First-principles data

RPBE predicts that the Ga3RuSc(110) surface (space group Pm-3m) has a H adsorption energy (RPBE) of -0.31 eV, a DFT-RPBE CO adsorption energy of -1.78 eV and a RPBE ΔΔE_ads (H − CO) of 1.47 eV.
r2SCAN+rVV10 gives the Bi2TlAu2(310) surface (space group C2/m) a surface energy of 0.6 J/m2.
r2SCAN+rVV10 predicts that MgLi6 (space group R-3) has an elongation of the Wulff shape of 1.07, a flatness of the equilibrium crystal habit of 1, a Wulff area fraction of the main facet family of 18 %, an area-averaged γ of the equilibrium crystal shape (ECS) of 0.60 J/m2, an energy of formation for a particle 5 nanometres in size of 0.088 eV per atom and a Wulff shape sphericity Ψ of 0.97.
r2SCAN predicts that CaTiB2O6 (space group R-3) has a heat of formation of -3.0 eV per atom.